Computed values

bond-breaking step that turns adsorbed SiHCl₂ into adsorbed SiCl₂ plus hydrogen adatom on Co/Si-terminated CoSi(100) / harmonic transition-state theory on RPBE//rev-vdW-DF2 / 200 °C forward rate constant, log10(k/s⁻¹): 10.8 / 300 °C forward rate constant, log10(k/s⁻¹): 11.3 / 400 °C forward rate constant, log10(k/s⁻¹): 11.7
gas-phase dissociative ionization e⁻ + SiH3(dmp) → SiH3 + dmp⁺ (rearranged) + 2 e⁻, dmp: 3-dimethylaminopropyl / B2GP-PLYP-D3(BJ)//ωB97X-D3(BJ) (remark: not checked against measurements) / thermodynamic threshold energy at 0 K: 8.51 eV
single-atom Sb on a free-standing graphene monolayer with a C divacancy / r2SCAN+rVV10 (remark: not checked against measurements; leaving the opening costs more) / ΔE‡ for passage through the sheet, relative to the landing site: 0.99 eV
clean Si(001)-2×1, with one As atom in the nearest like top site that isn't bonded to the site, reaction PH3(g) → PH2* + H* (dissociative adsorption) at the two atoms of one dimer (bare Si and bare Si), 2.36 nm² cell / transition-state theory on r2SCAN+rVV10 (remark: this method missed its lab check on barriers) / log10 of the gas-surface reaction rate in s⁻¹ per free site at a reactant gas pressure of 1 Torr and 1000 °C: 4.5
B4 zinc monoxide, Pt incorporated on the Zn sublattice, charge +2, spin 1, about C3v symmetry, nucleus: Pt with 5 O at 2.00 to 2.03 Å, part of the defect and with the most spin / HSE06 (remark: the ground state is unsure) / atomic spin population (Voronoi partitioning): 1.062 electrons / Ns↑ − Ns↓ in the atom's PAW sphere: -0.005 electrons / p-projected spin magnetization within the atom's PAW sphere: 0.024 electrons / atomic d spin population ρd (PAW sphere): 0.956 electrons
gas-phase ligand exchange Rh(acac)(cod) + Si2H6 → RhH(cod) + CH3C(O)CHC(CH3)OSiH2SiH3, acac: acetylacetonate, cod: 1,5-cyclooctadiene / ωB97X-D3(BJ) / length of the newly formed Rh–H bond in the first product: 1.59 Å / Rh–H Mayer bond order in the first product (new bond): 0.89 / Hirshfeld charge of Rh in the first product: 0.26 e / Si-O distance (new bond, second product): 1.70 Å / MBO of the newly formed Si–O bond in product 2: 1.09 / reaction-site Si charge in product 2 (Hirshfeld partitioning): 0.28 e
gaseous SiCl3(OMe)⁻, doublet, anion of: trichloro(methoxy)silane / ωB97X-D3(BJ) / max. Hirshfeld spin on any one Cl atom: 0.19 / Hirshfeld ρ_spin(OCH₃): 0.03
amorphous InGaZnO4 (cooled at 3 K/ps), O atom (bonded to 1 Ga and 3 Zn at 1.85 to 2.27 Å), defect-free, quenched sample 7 / HSE06 on r2SCAN geometries (remark: such values missed their lab check; a learned potential made the glass) / ¹⁷O quadrupole coupling constant (C_Q): 2.01 MHz
SiO2 on Si0.75Ge0.25(001) strained to Si, Si atom (bonded to 3 Si at 2.35 Å and 1 Ge at 2.38 Å; 8.9 Å into the Si0.75Ge0.25 from the interface) in a stack / PBEsol ΔSCF on HSE06 geometries (remark: atoms' shifts narrowly missed their lab check; one small model of the interface; the alloy is an ordered stand-in; the frozen core made Si's shifts 12% too large in test molecules) / ΔBE(Si 2p) vs. the Si₀.₇₅Ge₀.₂₅ interior mean: -0.01 eV / initial-state ΔBE(Si 2p) vs. mean line in the Si₀.₇₅Ge₀.₂₅ interior: -0.01 eV / final-state contribution to the Si 2p core-level shift relative to the mean line inside the Si₀.₇₅Ge₀.₂₅: 0.00 eV
CH₄/Pt(111) adsorption system / detailed balance with unit sticking on optB88-vdW//rev-vdW-DF2 (remark: the same calculation in rev-vdW-DF2 missed its lab check on binding energies) / common logarithm of the desorption rate coefficient k_des in s⁻¹ at 200 °C: 11.0 / common logarithm of the desorption rate coefficient k_des in s⁻¹ at 300 °C: 11.1 / common logarithm of the desorption rate coefficient k_des in s⁻¹ at 400 °C: 11.2
amorphous In-Ga-Zn oxide (In:Ga:Zn = 1:3:6), O atom (bonded to 1 Ga and 2 Zn; to 1 In, 1 Ga and 2 Zn without the defect; 3.74 Å from the defect) at interstitial H (charge -1; as a hydroxyl; nearest metals Ga at 2.4 Å, Zn at 2.6 Å, In at 2.7 Å, In at 2.7 Å and Zn at 3.0 Å) / r2SCAN (remark: such values missed their lab check; a learned potential made the glass; metals trap two of the electrons, and in HSE06 such forms are almost never as stable as charge +1) / ¹⁷O quadrupole coupling constant (C_Q): 5.21 MHz / electric-field-gradient (EFG) asymmetry η: 0.60
bare β-Mo2N(001), surface Mo atom (bonded to 3 N; 2.2 Å below the surface's top heavy atom; one of 16 alike) / r2SCAN ΔSCF on r2SCAN+rVV10 geometries (remark: its lab check passed, but had no case like this) / Mo 3d5/2 core-level shift with respect to the substrate line: -0.21 eV / Mo 3d5/2 initial-state shift vs. the substrate line: -0.23 eV / final-state contribution to the Mo 3d5/2 core-level shift relative to the substrate peak: 0.02 eV